ZrInSeS (R3m, #160)
functional: GGA-PBEsol
electronic density of states near the Fermi level (within about 0.2 eV): 0.445 states/eV per atom
mean Fermi speed: 4.590 10⁵ m/s
modulus of rigidity (Hill average): 23.66 GPa
Young's modulus (Voigt–Reuss–Hill average): 60.01 GPa
second-order elastic constant C11: 100.9 GPa
second-order elastic constant C12: 32.18 GPa

BaPtZn (P63/mmc, #194), La on the Ba site, 1-in-8 replacement
functional: r2SCAN meta-GGA
lattice parameter a: 4.434 angstrom
unit-cell parameter c: 9.024 angstrom
avg. dopant–NN distance (12 neighbors): 3.327 angstrom
relative change in volume per atom: -1.813 %

MgRh2Zn2 (P4/mbm, #127)
functional: r2SCAN meta-GGA
atomic volume: 15 Å³/atom

Pt7Ag5 (C2/m, #12), (001) face, 6.9-Å-thick slab
functional: HSE06 hybrid DFT
computed band gap: 0.0 eV

MgNi2In (P4/mmm, #123), Li on the Mg site, 1-in-8 replacement
functional: HSE06 hybrid DFT
remark: doubtful: it relaxed to a cell whose proportions differ from the given one's by over 8%
energy of substitution: 0.5 eV

Pb7Ga2 (P-31m, #162)
functional: LAK
atomic volume: 32 Å³/atom

Ta2Ru (Cmcm, #63), neutral Ta on the Ru site, 36-atom simulation cell, Ru-rich chemical potentials
functional: r²SCAN+SOC
remark: doubtful: it includes the strain energy of another functional's geometry
formation energy E_f: 0.6 eV

Al6N4AsP (Cm, #8)
functional: r2SCAN meta-GGA
mh* (harmonic average over directions): 1.003 m_0
modulus of rigidity (Hill average): 87.03 GPa
Young's modulus (Voigt–Reuss–Hill average): 219.7 GPa
ΔH_mix relative to Al3N2P (Cmc21) and Al3N2As (Cmc21): 1.555 meV/atom
Poisson's ratio (Hill): 0.262
longitudinal sound speed in the polycrystalline material: 8.913 km s⁻¹

La5Ag4Cu (P4/mmm), (101) surface, 14.5 Å film
functional: r2SCAN meta-GGA
computed band gap: 0.0 eV

MgAu2Sn (Fm-3m), (110) surface, 4.8 Å film
functional: r2SCAN meta-GGA
work function Φ: 4.2 eV

σ-Ni2P2O7 (P21/c), (010) surface, 4.9 Å film
functional: r2SCAN meta-GGA
remark: not the ground state
surface energy σ: 0.8 J/m^2

hexalithium uranate (R-3m, #166), (10-11) face, 5.2-Å-thick slab
functional: HSE06 hybrid DFT
avg. NN distance rNN: 1.913 angstrom
height difference between the highest and lowest nuclei in the film: 3.397 angstrom
minimum distance between any two atoms: 1.885 angstrom

Ti5P3 (P63/mcm), V substituting for Ti (5-fold site), 1 in 20
functional: optPBE-vdW
remark: doubtful: it includes the strain energy of another functional's geometry
energy of substitution: 0.8 eV

TiWCo8Al2 (P3m1, #156), neutral Ti on the Co site (site 2 of 4), 36 atoms per supercell, pure elements as reference
functional: BEEF-vdW
remark: doubtful: it includes the strain energy of another functional's geometry
formation energy E_f: -0.4 eV

In6GaAs2PSb4 (Cm, #8)
functional: PET-MAD-S 1.6+D3(BJ) (machine-learned potential)
enthalpy of formation: -0.2 eV atom⁻¹

Mg4LaIr2 (P42/mnm, #136), (100) face, 12.6-Å-thick slab
functional: BEEF-vdW
remark: doubtful: it includes the strain energy of another functional's geometry
surface energy σ: 1.3 J/m^2